Computed values

At the HSE level, Ta<sub>i</sub> in cubic aluminum antimonide (remark: a lower state may be missing; this method missed its lab check on levels) shows a zero-phonon line energy E<sub>ZPL</sub> for capture of a hole by the defect with charge 0 of 1.04 eV, a d<sub>FC</sub> (hole capture, initial charge state 0) of 0.14 eV, a mean phonon energy ħω for hole capture at q = 0 of 32 meV, a lower limit on the Huang–Rhys factor for hole capture by a center of charge 0 of 4.3, a classical barrier for nonradiative hole capture in charge state 0 of 1.48 eV and a PL band maximum ħω_max for radiative capture of a VBM hole in charge state 0 of 0.90 eV.

According to DD-RSH-CAM, Si<sub>Zr</sub> in HZO (Cmmm, orthorhombic) has a zero-phonon line energy E<sub>ZPL</sub> for capture of an electron by the defect with charge +1 of 4.65 eV, a reorganization energy for electron capture by the q = +1 defect of 1.62 eV, an average phonon energy for electron capture in charge state +1 of 55 meV, a HR factor S, lower limit (e⁻ capture, charge state +1) of 29.7, a classical electron capture barrier for charge state +1 of 1.43 eV and an emission maximum assuming radiative electron capture by a center of charge +1 of 3.04 eV.

At the DD-RSH-CAM level, Ru on Y's site in YAG (Y3Al5O12) (Ia-3d) shows a zero-phonon line energy E<sub>ZPL</sub> for capture of a hole by the defect with charge -1 of 4.22 eV, a d<sub>FC</sub> (hole capture, initial charge state -1) of 1.62 eV, a mean phonon energy ħω for hole capture at q = -1 of 57 meV, a lower limit on the Huang–Rhys factor for hole capture by a center of charge -1 of 28.5, a classical barrier for nonradiative hole capture in charge state -1 of 1.05 eV and a PL band maximum ħω_max for radiative capture of a VBM hole in charge state -1 of 2.61 eV.

According to HSE, Ir<sub>Zr</sub> in polar orthorhombic zirconium oxide has a zero-phonon line energy E<sub>ZPL</sub> for capture of an electron by the defect with charge 0 of 2.89 eV, a reorganization energy for electron capture by the q = 0 defect of 0.94 eV, an average phonon energy for electron capture in charge state 0 of 74 meV, a HR factor S, lower limit (e⁻ capture, charge state 0) of 12.7, a classical electron capture barrier for charge state 0 of 1.01 eV and an emission maximum assuming radiative electron capture by a center of charge 0 of 1.95 eV.

According to HSE, B<sub>N</sub> in beta-silicon nitride (2c Wyckoff site, 3 Si neighbors, mean distance 1.73 Å) has a zero-phonon line energy E<sub>ZPL</sub> for capture of a hole by the defect with charge -1 of 3.70 eV, a d<sub>FC</sub> (hole capture, initial charge state -1) of 1.10 eV, a mean phonon energy ħω for hole capture at q = -1 of 70 meV, a lower limit on the Huang–Rhys factor for hole capture by a center of charge -1 of 15.8, a classical barrier for nonradiative hole capture in charge state -1 of 1.53 eV and a PL band maximum ħω_max for radiative capture of a VBM hole in charge state -1 of 2.60 eV.

At the DD-RSH-CAM level, C<sub>O</sub> in dysprosium(III) oxide (Ia-3, cubic) (remark: a charge may not be stable) shows a zero-phonon line energy E<sub>ZPL</sub> for capture of a hole by the defect with charge +3 of 3.55 eV, a d<sub>FC</sub> (hole capture, initial charge state +3) of 1.53 eV, a mean phonon energy ħω for hole capture at q = +3 of 102 meV, a lower limit on the Huang–Rhys factor for hole capture by a center of charge +3 of 14.9, a classical barrier for nonradiative hole capture in charge state +3 of 0.67 eV and a PL band maximum ħω_max for radiative capture of a VBM hole in charge state +3 of 2.02 eV.

According to r2SCAN with HSE06 band edges, Ti<sub>i</sub> in cubic yttrium(III) oxide (remark: a lower state may be missing; an unsure finite-size correction) has a zero-phonon line energy E<sub>ZPL</sub> for capture of a hole by the defect with charge +2 of 2.94 eV, a d<sub>FC</sub> (hole capture, initial charge state +2) of 1.16 eV, a mean phonon energy ħω for hole capture at q = +2 of 55 meV, a lower limit on the Huang–Rhys factor for hole capture by a center of charge +2 of 21.0, a classical barrier for nonradiative hole capture in charge state +2 of 0.68 eV and a PL FWHM (300 K, hole capture, initial charge +2) of 0.67 eV.

At the HSE level, Sb<sub>Al</sub> in cubic aluminium phosphide shows a zero-phonon line energy E<sub>ZPL</sub> for capture of a hole by the defect with charge +1 of 1.27 eV, a d<sub>FC</sub> (hole capture, initial charge state +1) of 0.34 eV, a mean phonon energy ħω for hole capture at q = +1 of 41 meV, a lower limit on the Huang–Rhys factor for hole capture by a center of charge +1 of 8.3, a classical barrier for nonradiative hole capture in charge state +1 of 0.63 eV and a PL band maximum ħω_max for radiative capture of a VBM hole in charge state +1 of 0.93 eV.

According to r2SCAN with HSE06 band edges, W<sub>i</sub> in alpha-gallia (remark: a lower state may be missing; an unsure finite-size correction) has a zero-phonon line energy E<sub>ZPL</sub> for capture of a hole by the defect with charge +4 of 2.35 eV, a d<sub>FC</sub> (hole capture, initial charge state +4) of 1.21 eV, a mean phonon energy ħω for hole capture at q = +4 of 62 meV, a classical barrier for nonradiative hole capture in charge state +4 of 0.27 eV and a PL FWHM (300 K, hole capture, initial charge +4) of 0.71 eV.

At the HSE level, Zn<sub>i</sub> in 2H-molybdenum(IV) sulfide (remark: a lower state may be missing; this method missed its lab check on levels) shows a zero-phonon line energy E<sub>ZPL</sub> for capture of an electron by the defect with charge +2 of 0.87 eV, a reorganization energy for electron capture by the q = +2 defect of 0.03 eV, an emission maximum assuming radiative electron capture by a center of charge +2 of 0.84 eV and a luminescence band width at 300 K for capture of an electron by the defect with charge +2 of 0.09 eV.

At the r2SCAN with HSE06 band edges level, As<sub>Al</sub> in Al<sub>7</sub>BN<sub>8</sub> (Cm, monoclinic) (ordered alloy, Wyckoff position 4b, coordinated by 4 N at an average distance of 1.90 Å) shows a zero-phonon line energy E<sub>ZPL</sub> for capture of a hole by the defect with charge 0 of 2.87 eV, a d<sub>FC</sub> (hole capture, initial charge state 0) of 0.97 eV, a mean phonon energy ħω for hole capture at q = 0 of 76 meV, a lower limit on the Huang–Rhys factor for hole capture by a center of charge 0 of 12.8, a classical barrier for nonradiative hole capture in charge state 0 of 0.94 eV and a PL FWHM (300 K, hole capture, initial charge 0) of 0.67 eV.

According to HSE, N<sub>Se</sub> in α-germanium monoselenide (Pnma, orthorhombic) (remark: not converged with the cell's size; a charge may not be stable; not checked against measurements) has a zero-phonon line energy E<sub>ZPL</sub> for capture of an electron by the defect with charge 0 of 1.20 eV, a reorganization energy for electron capture by the q = 0 defect of 0.38 eV, an average phonon energy for electron capture in charge state 0 of 34 meV, a HR factor S, lower limit (e⁻ capture, charge state 0) of 11.0, a classical electron capture barrier for charge state 0 of 0.45 eV and an emission maximum assuming radiative electron capture by a center of charge 0 of 0.82 eV.

At the HSE level, vanadium replacing C in 3C-silicon carbide (F-43m, cubic) (remark: this method missed its lab check on levels) shows a zero-phonon line energy E<sub>ZPL</sub> for capture of a hole by the defect with charge +1 of 1.25 eV, a d<sub>FC</sub> (hole capture, initial charge state +1) of 0.45 eV, a mean phonon energy ħω for hole capture at q = +1 of 60 meV, a lower limit on the Huang–Rhys factor for hole capture by a center of charge +1 of 7.6, a classical barrier for nonradiative hole capture in charge state +1 of 0.35 eV and a PL band maximum ħω_max for radiative capture of a VBM hole in charge state +1 of 0.80 eV.

At the HSE level, Na<sub>i</sub> in hexagonal boron nitride (remark: a lower state may be missing; this method missed its lab check on levels) shows a zero-phonon line energy E<sub>ZPL</sub> for capture of a hole by the defect with charge 0 of 5.26 eV, a d<sub>FC</sub> (hole capture, initial charge state 0) of 0.76 eV, a mean phonon energy ħω for hole capture at q = 0 of 102 meV, a lower limit on the Huang–Rhys factor for hole capture by a center of charge 0 of 7.4, a classical barrier for nonradiative hole capture in charge state 0 of 6.69 eV and a PL band maximum ħω_max for radiative capture of a VBM hole in charge state 0 of 4.50 eV.

At the r2SCAN with HSE06 band edges + a polaron self-interaction correction level, Ga on Nb's site in B-Nb2O5 (C2/c) (remark: a charge may not be stable) shows a zero-phonon line energy E<sub>ZPL</sub> for capture of an electron by the defect with charge -1 of 2.92 eV, a reorganization energy for electron capture by the q = -1 defect of 1.42 eV, an average phonon energy for electron capture in charge state -1 of 52 meV, a HR factor S, lower limit (e⁻ capture, charge state -1) of 27.5, a classical electron capture barrier for charge state -1 of 0.39 eV and a luminescence band width at 300 K for capture of an electron by the defect with charge -1 of 0.73 eV.

At the r2SCAN with HSE06 band edges + a polaron self-interaction correction level, Y on Hf's site in HfO2 (Pca21) (remark: a charge may not be stable; this method missed its lab check on levels) shows a zero-phonon line energy E<sub>ZPL</sub> for capture of an electron by the defect with charge 0 of 5.28 eV, a reorganization energy for electron capture by the q = 0 defect of 1.11 eV, an average phonon energy for electron capture in charge state 0 of 52 meV, a HR factor S, lower limit (e⁻ capture, charge state 0) of 21.2, a classical electron capture barrier for charge state 0 of 3.94 eV and a luminescence band width at 300 K for capture of an electron by the defect with charge 0 of 0.65 eV.